{"compound": "free-standing (101) slab of tetragonal (P42/nmc) ZrO2 with 6 cation layers", "system": "indexed on a 3.6 × 3.6 × 5.2 Å cell, with 2 H2O taken up on each face, doped with 2 Y for Zr and 1 O vacancy per 45 Å² cell, dopants in the second cation layer", "method": "PBEsol on r2SCAN+rVV10 geometries", "remark": "not checked against measurements; includes a lasting rearrangement of the host; sensitive to the arrangement of H", "vacuum-level offset of the doped film minus that of the undoped film (dopant-side face relative to the opposite face) [eV]": -0.65}
{"compound": "free-standing (111) slab of polar orthorhombic (Pca21) Hf0.5Zr0.5O2 with 6 cation layers", "system": "polar axis c, Hf and Zr in alternate planes, with 1 × (OH⁻ added on the positive face and H⁺ added on the negative face), doped with 2 Gd for Hf and 1 O vacancy per 45 Å² cell, dopants in the middle layers", "method": "r2SCAN on r2SCAN+rVV10 geometries", "remark": "not checked against measurements; the doped film is only metastable; sensitive to the arrangement of H; its sign can depend on which middle layer the dopants took", "vacuum-level step change ΔΔE_vac (doped minus undoped, positive minus negative side of the polarisation) [eV]": 0.37}
{"compound": "free-standing (001) slab of polar orthorhombic (Pca21) HfO2 with 6 cation layers", "system": "polar axis c, 1×2 cell, with 2 × (OH⁻ added on the positive face and H⁺ added on the negative face), doped with 1 N for O and 1 F for O per 52 Å² cell, dopants in the outermost cation layer at the polarization's positive face", "method": "r2SCAN+rVV10", "remark": "not checked against measurements; includes a lasting rearrangement of the host; sensitive to the arrangement of H", "vacuum-level step change ΔΔE_vac (doped minus undoped, positive minus negative side of the polarisation) [eV]": -0.57}
{"compound": "free-standing (101) slab of tetragonal (P42/nmc) HfO2 with 6 cation layers", "system": "indexed on a 3.6 × 3.6 × 5.2 Å cell, with 2 H2O taken up on each face, doped with 1 La for Hf and 1 interstitial H per 45 Å² cell, dopants in the second cation layer at the face with the lower vacuum level before doping", "method": "LDA on r2SCAN+rVV10 geometries", "remark": "not checked against measurements; the doped film is only metastable; sensitive to the arrangement of H", "vacuum-level step of the doped film minus that of the undoped film (each as the originally higher-level face minus the other) [eV]": 0.82}